Simulation summary

| Crystal | Case | Theory | Remark | Result |
|---|---|---|---|---|
| free-standing (110) slab of polar orthorhombic (Pca21) ZrO₂ with 8 cation layers | c as the polar axis, 3 O removed from each side per 37 Å² cell, 2 F added for every O removed | r2SCAN+rVV10 | not checked against measurements; it may have no barrier to the lower form; only metastable | mean bond length of O bound to 3 cations (at the surface) 2.07 Å; mean Bader charge of O bound to 3 cations (at the surface) -1.30 e |
| unsupported (210) nanosheet comprising 8 cationic layers of antipolar Pbca-Hf₀.₅Zr₀.₅O₂ | indexing cell: 10.0 × 5.2 × 5.1 Å, cation order: alternating Hf/Zr planes, H₂O coverage: 3 per 73 Å² cell on each face | r2SCAN+rVV10 | not checked against measurements; sensitive to the arrangement of H | mean bond length of O bound to 3 cations (at the face with the lower vacuum level) 2.10 Å; mean Bader charge of O bound to 3 cations (at the face with the lower vacuum level) -1.31 e; mean bond length of OH bound to 1 cation (at the face with the lower vacuum level) 1.98 Å; mean Bader charge of OH bound to 1 cation (at the face with the lower vacuum level) -0.66 e; mean bond length of OH bound to 2 cations (at the face with the lower vacuum level) 2.20 Å; mean Bader charge of OH bound to 2 cations (at the face with the lower vacuum level) -0.70 e |